Computed values

[LAK on r2SCAN geometries] amorphous InGaZnO4 quenched at 3 K/ps, O atom (bonded to 1 In, 1 Ga and 1 Zn at 1.81 to 2.17 Å), pristine, quenched model 4 (remark: such values missed their lab check; a learned potential made the glass): quadrupole coupling C_Q of ¹⁷O = 5.37 MHz